Computed values

Formula  Symmetry  Functional  VRH shear modulus G [GPa]  Aggregate Young's modulus Y (VRH) [GPa]  Elastic stiffness constant C11 [GPa]  Elastic stiffness constant C12 [GPa]  Elastic stiffness constant C13 [GPa]  Elastic stiffness constant C33 [GPa]
Fe3Ni2Pt  P3m1, #156  PET-OMat-S (machine-learned potential)  43.35  120.3  311.3  142.8  89.02  350.6
Cu2TlGaS4  I-4  SevenNet-l3i5 (machine-learned potential)  21.40  58.03  84.01  56.50  58.87  87.59